Calculated properties

monoclinic HfO2, substitutional mercury on the hafnium site (HgHf), net spin 1 μB at charge -3 and 0 μB at charge -4, in a metastable form at charge -3; HSE (remark: one charge is never the lowest (negative U); it has rearranged away from the named sites; such barriers missed their lab check, and real ones can be far lower); electron capture barrier E_b (classical, CCD, initial charge state q = -3) 0.01 eV; Marcus barrier height for electron trapping at the defect with charge -3 0.02 eV
alpha-quartz SiO2 (P3221), interstitial Si, net spin 0 μB at charge +2 and 1 μB at charge +1, in a metastable form at charge +1; HSE (remark: one vibration describes it poorly; from an extrapolated curve; such barriers missed their lab check, and real ones can be far lower); electron capture barrier E_b (classical, CCD, initial charge state q = +2) 0.36 eV
β-Si3N4 (P63/m), Hf on Si's site, net spin 0 μB at charge 0 and 1 μB at charge -1; r²SCAN (remark: such barriers missed their lab check, and real ones can be far lower); electron capture barrier E_b (classical, CCD, initial charge state q = 0) 0.00 eV; Marcus barrier height for electron trapping at the defect with charge 0 0.00 eV; classical hole trapping barrier from configuration-coordinate potential energy curves, defect charge -1 before capture 1.95 eV; hole capture barrier from Marcus theory (initial charge state -1) 2.40 eV
alpha-GaN, tungsten interstitial defect (W_i), net spin 1 μB at charge +1 and 0 μB at charge 0; r²SCAN (remark: the same atoms are lower as another defect; from an extrapolated curve; such barriers missed their lab check, and real ones can be far lower); classical hole trapping barrier from configuration-coordinate potential energy curves, defect charge 0 before capture 1.98 eV
4H-SiC (P63mc), Mn on Si's site, on the quasi-cubic site of Si, net spin 3 μB at charge 0 and 4 μB at charge -1; DD-r2SCAN (remark: from an extrapolated curve; such barriers missed their lab check, and real ones can be far lower); electron capture barrier E_b (classical, CCD, initial charge state q = 0) 1.33 eV; classical hole trapping barrier from configuration-coordinate potential energy curves, defect charge -1 before capture 1.57 eV
diamond cubic Si (Fd-3m), divacancy (VSi–VSi), net spin 0 μB at charge 0 and 1 μB at charge -1; HSE (remark: may be a broken-symmetry spin state; the spin is unsure; from an extrapolated curve; such barriers missed their lab check, and real ones can be far lower); electron capture barrier E_b (classical, CCD, initial charge state q = 0) 0.08 eV; classical hole trapping barrier from configuration-coordinate potential energy curves, defect charge -1 before capture 0.51 eV